crystal & space group & system & method & remark & result \\
\hline
reaction Ni(tmeda)Cl2* → Ni(CH3N(CH3)CH2CHN(CH3)CH3)Cl2* + H* on Al/Ni-terminated NiAl(110) precovered with 12.2 Al per nm² & - & 1.64 nm² cell, tmeda: tetramethylethylenediamine & harmonic transition-state theory on optB88-vdW//rev-vdW-DF2 & the same calculation in rev-vdW-DF2 missed its lab check on clean surfaces' barriers; an adsorbed state may be short-lived; it may split as it lands; the surface itself rearranges; only an estimate, as no saddle converged; may be too fast, as any rise to the separated fragments isn't counted & log10 k_fwd (s⁻¹) at 200 °C 5.3; log10 k_fwd (s⁻¹) at 300 °C 6.8; log10 k_fwd (s⁻¹) at 400 °C 7.9 \\
Si & - & Zn substitutional neighboring the Fe interstitial, charge 0, spin 2, about Cs symmetry, nucleus: Si with 4 Si at 2.34 to 2.41 Å and 1 Fe at 2.48 Å, 2.48 Å from the atom with the most spin, mean of 2 alike & HSE06 hybrid DFT & the isotropic part lacks core polarization & ²⁹Si A-tensor principal component of least magnitude 1.59 MHz; intermediate-magnitude principal value of the ²⁹Si hyperfine tensor 3.01 MHz; largest-magnitude principal value of the ²⁹Si hyperfine tensor 5.16 MHz \\
rutile TiO2 & - & (100) film strained 50% of the way to the lattice of WO2, space group Pnnm & r²SCAN+rVV10 & not checked against measurements; its symmetry isn't settled & average bond length at the Ti sites 1.946 angstrom; minimum first-shell bond length R_min of Ti 1.925 angstrom; effective number of nearest neighbors around Ti 5.9; maximum Ti displacement from the ideal position 0.00 angstrom; maximum O displacement from the ideal position 0.06 angstrom \\
amorphous Ta2O5 with 4.7 OH per nm² & - & tetrakis(dimethylamido)hafnium adsorbed on a full inhibitor layer of ethanol (bound by EtOH + OH* → C2H5O* + H2O; 4.7 per nm²), less one molecule per cell,, 1.27 nm² cell & ωB97M-V//r²SCAN+rVV10 & not checked against measurements; one patch of a glass that a learned potential made; the slab has a lower form & energy change on adsorption of the intact molecule (negative if bound) -2.24 eV \\
c-BN & - & P interstitial, charge +3, no free-carrier scattering, 1e20 defects/cm³ & r²SCAN + T-matrix and Boltzmann transport & this method missed its lab check on dopants that give free carriers; the defect's scattering is probably a little low & κ_lat(200 K) 526 W/m-K; κ_lat(400 K) 233 W/m-K; κ_lat(600 K) 193 W/m-K \\
bare α-Al2O3(0001) & - & ordered monolayer of the carboxylic acid C12H22O2 (R-COOH → RCOO* + H*, R = undec-10-enyl, H* on a surface anion), 3.41 molecules per nm², 2 per cell & r²SCAN+rVV10 on rev-vdW-DF2 geometries & this kind of calculation missed its lab check; such changes were mostly too negative & WF shift vs. uncoated substrate (flat-band vacuum-level step) -0.53 eV \\
TiN(100) (clean surface) & - & reaction MoCl5 → MoCl5* (between the inhibitors) at a full inhibitor layer of methanethiol (bound by MeSH → CH3S* + ½ H2; 6.2 per nm²), 1.78 nm² cell, gas at 10 Pa & transition-state theory on r²SCAN+rVV10 & not checked against measurements; from a constrained structure, not a true saddle; its electronic state is in doubt; the adsorbed precursor is ionized, so this holds only at about one per cell; the product can fall back, so it assumes a further step that takes 1 s; the top may be a constrained point on the way into the layer; with estimated vibrations & log10 of the site-normalized net reaction rate in s⁻¹ at 250 °C, with competing channels neglected 4.1; log10 of the site-normalized net reaction rate in s⁻¹ at 400 °C, with competing channels neglected 3.7; log10 of the site-normalized net reaction rate in s⁻¹ at 550 °C, with competing channels neglected 0.5 \\
alpha-quartz SiO2 & P3221, #154 & Hf on the Si site, charge 0, atom: O with 1 Si at 1.61 Å and 1 Hf at 1.92 Å, 1.9 Å from the defect & r²SCAN ΔSCF & such values missed their lab check; r2SCAN's shift here is over 25% off that measured for like bonds & O 1s core-level shift relative to the perfect crystal -0.95 eV; initial-state O 1s binding-energy shift with respect to the pristine crystal -0.38 eV; screening contribution to the O 1s binding-energy shift with respect to the pristine crystal -0.57 eV \\
gaseous FeOBr2⁻ & - & sextet, anion of: dibromooxoiron & B2GP-PLYP-D3(BJ)//ωB97X-D3(BJ) & the quartet is spin-contaminated, so the true gap may differ much & E_elec(S = 3/2) − E_elec(S = 5/2) 0.31 eV \\
amorphous indium gallium zinc oxide with an atomic ratio of In:Ga:Zn = 1:3:2 & - & O atom (bonded to 2 In and 1 Ga; 3.11 Å from the defect) at interstitial H (charge +1; as a hydroxyl; nearest metals Ga at 2.3 Å, Zn at 2.7 Å, In at 2.7 Å, Ga at 2.9 Å and In at 2.9 Å) & r2SCAN meta-GGA & not checked against measurements; a learned potential made the glass; without the cell's charged background, about 0.2 eV higher per unit of positive charge; with the core hole its sign may differ & initial-state O 1s core-level binding energy shift relative to the O average in the defect-free film -0.19 eV; initial-state oxygen 1s core-electron binding energy minus that of the same atom without the defect -0.05 eV \\
β-Si3N4(0001) with 6.0 × 10¹⁴ cm⁻² OH and 6.0 × 10¹⁴ cm⁻² NH & - & reaction C4H12NOSi* + H* → C4H13NOSi at a full inhibitor layer of bis(dimethylamino)dimethylsilane (bound by SiMe2(NMe2)2 + H* → SiC4H12N* + C2H7N; 2.0 per nm²), 1.50 nm² cell & rev-vdW-DF2//r²SCAN+rVV10 & r2SCAN+rVV10 missed its lab check on layers' densities and losses; the product isn't quite the equation's; the slab has a lower form & energy change of reaction, with the gaseous product released from the surface 4.13 eV \\
am-InGaZnO4 & - & Zn atom (bonded to 4 O; 3.48 Å from the defect) at an O vacancy holding one H (charge -1; as H on metal; the missing O was bonded to 1 In and 3 Zn; nearest metals Zn at 1.7 Å, Zn at 1.9 Å, Zn at 2.6 Å, In at 3.1 Å and Ga at 3.3 Å) & HSE06 on r²SCAN geometries & such values missed their lab check; a learned potential made the glass; metals trap two of the electrons, and in HSE06 such forms are almost never as stable as charge +1 & ⁶⁷Zn C_Q 20.4 MHz \\
the gas-phase dissociation Ag(Me-amd)⁻ (rearranged) → Ag⁻ + Me-amd & - & Me-amd: N,N'-dimethylacetamidinato & ωB97M-V//ωB97X-D3(BJ) & not checked against measurements & energy of dissociation at 0 K 1.76 eV \\
gas-phase EI fragmentation RuO3F2 + e⁻ → [RuO3F]⁺ + F + 2e⁻ & - & - & CCSD(T)//ωB97X-D3(BJ) & not checked against measurements; some of this molecule's thresholds have a large triples correction & thermochemical threshold at 0 K 11.76 eV \\
InP(100)-(2×2), ending in P dimers with one H each & - & surface P atom (bonded to P and 2 In; level with the surface's top heavy atom; one of 4 alike) & r²SCAN on r²SCAN+rVV10 geometries & - & Bader atomic charge q(P) in the electronic ground state -0.49 e; final-state Bader charge of P, including the core-hole charge -0.66 e \\
reaction MoO2Cl2(g) + 5 SiH3Cl(g) → MoSi2(s) + SiCl2(g) + 2 SiO(g) + 5 H2(g) + 5 HCl(g) & - & - & CCSD(T) with measured sublimation enthalpies and rev-vdW-DF2's formation energy of the solid & - & reaction enthalpy at 298 K 3.55 eV \\
bare AlN(10-10) following chlorine adsorption, 4.3 × 10¹⁴ cm⁻² Cl added & - & removal of one surface atom as AlCl3(g), 0.93 nm² cell & rev-vdW-DF2//r²SCAN+rVV10 & not checked against measurements; a rebuilt layer, which a real surface needn't reach; an upper bound & energy required for removal at the least strongly held site found, any ligands being taken from the surface 6.60 eV \\
hydrogenated amorphous silicon carbonitride (SiCN:H) with 21% H (modelled as Si46N32C26H28) & - & one HCl molecule, at one cell's lowest site, centred 2.26 Å from the nearest atom of the undisturbed glass, closest contact H to C 1.90 Å, at rest & r²SCAN+rVV10 & the glass is a bond-switching model; for the intact gas, which may also react with the glass & net Bader charge on the molecule -0.08 e; molecular bond distance d_mol 1.343 angstrom; largest single-atom displacement of the glass network 0.19 angstrom; strain energy of the glass network 0.14 eV \\
bare Cu(111) & - & ordered monolayer of the phosphonic acid C2H7O3P (R-PO(OH)2 → RPO3H* + ½ H2, R = ethyl), 3.64 molecules per nm², 1 per cell & BEEF-vdW on rev-vdW-DF2 geometries & this kind of calculation missed its lab check; such changes were mostly too negative & WF shift vs. uncoated substrate -0.88 eV \\
CHCCHC* → 2 CHC* on O-precovered Ru(0001) (3.9 O/nm²) & - & 1.02 nm² cell & rev-vdW-DF2 & not checked against measurements & reaction energy with each species adsorbed separately 0.51 eV \\
neutral O atom interacting with a second neutral O atom in vacuum & - & lowest electronic state found, classical scattering by the repulsive part of the potential, by centre-of-mass energy & scalar-relativistic Hartree-Fock & not checked against measurements; the basis may hold a barely bound electron too tightly & diffusion cross section at 100 eV 1.23 Å²; diffusion cross section at 300 eV 0.697 Å²; diffusion cross section at 1000 eV 0.295 Å²; diffusion cross section at 3000 eV 0.101 Å² \\
asymmetric 22° (-1 0 -5)/(1 0 2) boundary in a C54-type TiSi2 bicrystal & - & with a the shortest axis and c the longest & r2SCAN meta-GGA & not checked against measurements & interfacial energy of the grain boundary 1.47 J/m2 \\
gaseous GaMe2(CF3)⁺ & - & doublet, cation of: dimethyl(trifluoromethyl)gallium & ωB97X-D3(BJ) & - & min. Ga-C distance (centre to ligand) 1.913 angstrom; largest Ga–C separation between centre and ligand 2.682 angstrom; minimum C-Ga-C angle 94 deg; maximum bond angle θ(C-Ga-C) 170 deg \\
the reaction SiCl4* → SiCl3* + Cl* on Si-terminated PtSi(011) (axes b < a < c) & - & - & harmonic transition-state theory on rev-vdW-DF2 & this method missed its lab check on barriers & log10 k_fwd (s⁻¹) at 200 °C 6.9; log10 k_fwd (s⁻¹) at 300 °C 7.8; log10 k_fwd (s⁻¹) at 400 °C 8.5; log10 of the reverse reaction rate per site in s⁻¹ at unit coverages and 300 °C -5.1; log10 of the fraction of gas-phase collisions with the surface that lead to reaction at 300 °C -4.9 \\
added Al atom in a-Na2Si2O5 & - & charge 0, mean over cells & PBEsol on r²SCAN geometries & not checked against measurements; a learned potential made the glass; charge or spin leaves the guest in some cells; a saddle is unconfirmed; a lower path may be missing & effective migration barrier over 10 Å, measured from the lowest site 3.67 eV \\
rutile-type TiO2 & - & (111) film at +1% biaxial strain, space group C2/c, the ideal rutile cell's axes a ≤ b & DFT-LDA & the same calculation in r2SCAN+rVV10 missed its lab check; its symmetry isn't settled; r2SCAN+rVV10 missed a lab check of how strain shifts anatase's soft mode; undoped rutile TiO2 comes out much too soft & soft phonon frequency for polarization along a 93 cm⁻¹; b-axis soft-mode frequency 93 cm⁻¹; ω_soft (E ∥ c) 80 cm⁻¹; soft-mode fraction of the ionic dielectric tensor component ε_ion,aa 0.12; fraction of the b-axis ionic permittivity due to the soft mode 0.12; soft-mode fraction of the ionic dielectric tensor component ε_ion,cc 0.40 \\
decomposition of adsorbed Al(CH2CHCH2)Cl to adsorbed AlCl and adsorbed CH2CHCH2 on Al/Ir-terminated IrAl(110) & - & - & optB88-vdW//rev-vdW-DF2 & this method puts whole depositions too far uphill & reaction energy with each species adsorbed separately -0.40 eV \\
Ir_Cu defect 3.5 Å beneath the Al-terminated (001) surface of θ-CuAl2 & - & - & rev-vdW-DF2 & this method missed its lab check on pure metals & E_sub (Ir replacing Cu, solid Ir and Cu as references) -1.71 eV \\
wurtzite ZnO alloyed with Na and B at 4.17% and 4.17% of the cation sites, respectively & - & stress-free, one quasi-random Zn44Na2B2O48 cell & r²SCAN+rVV10 & not checked against measurements & vL along c at constant D 6.54 km s⁻¹ \\
isolated neutral He–Pd atom pair & - & lowest electronic state found, relative to the separate atoms & scalar-relativistic PBE0 & not checked against measurements & potential energy of interaction with the atoms 1.3 Å apart 2.850 eV; potential energy of interaction with the atoms 1.4 Å apart 1.612 eV; potential energy of interaction with the atoms 1.5 Å apart 0.897 eV; potential energy of interaction with the atoms 1.6 Å apart 0.493 eV; potential energy of interaction with the atoms 1.8 Å apart 0.148 eV; potential energy of interaction with the atoms 2 Å apart 0.048 eV \\
amorphous indium gallium zinc oxide with an atomic ratio of In:Ga:Zn = 2:2:1 & - & random atom, defect-free & r²SCAN ΔSCF & not checked against measurements; a learned potential made the glass & ΔEB(In 3d) relative to the In average in the defect-free film (mean of 16 sites) 0.00 eV; lowest In 3d core-level shift among 16 sites, relative to the mean In 3d binding energy of the defect-free film -0.46 eV; In 3d binding energy minus its mean over In atoms in the defect-free film, highest of 16 sites 0.50 eV; dispersion (1 s.d.) of indium 3d core-level shifts among 16 sites 0.27 eV; In 3d ⟨ΔEb⟩ over the 4 sites with bonds to 5 O (zero at the mean In binding energy of the film without defects) 0.26 eV; In 3d ⟨ΔEb⟩ over the 12 sites with bonds to 6 O (zero at the mean In binding energy of the film without defects) -0.09 eV \\
c-BAs & - & Ru on the B site, charge +1, no free-carrier scattering, 1e20 defects/cm³ & r²SCAN + T-matrix and Boltzmann transport & this method missed its lab check on dopants that give free carriers & κ_lat(200 K) 193 W/m-K; κ_lat(400 K) 129 W/m-K; κ_lat(600 K) 104 W/m-K \\